Simulation summary

Formula; Symmetry; Functional; Volume per atom [Å3/atom]
TaAg3; P4/nmm, no. 129; DFT-PBEsol; 16.8